Computed values

amorphous InGaZnO4 (cooled at 3 K/ps), O atom (bonded to 2 In and 1 Ga; 3.68 Å from the defect) at interstitial H (charge -1; as a hydroxyl; nearest metals Ga at 2.4 Å, In at 2.7 Å, Ga at 2.7 Å, In at 2.9 Å and Ga at 3.2 Å) | r²SCAN (remark: not checked against measurements; a learned potential made the glass; it may ionize in a larger cell; metals trap two of the electrons, and in HSE06 such forms are almost never as stable as charge +1; without the cell's charged background, about 0.2 eV higher per unit of positive charge; with the core hole its sign may differ) | initial-state O 1s binding-energy shift (relative to its element's mean in the defect-free film) -0.34 eV | initial-state O 1s binding-energy shift (relative to the same atom without the defect) 0.10 eV